Simulation summary

[PBEsol] Si at the [1-100](11-22) STGB in hcp Ru (tilt axis [1-100], boundary plane (11-22)), area per solute atom of 0.95 nm² (remark: the same calculation in r2SCAN missed its lab check): solute segregation energy to the lowest-energy site from a substitutional site in bulk Ru (negative if bound) = -0.35 eV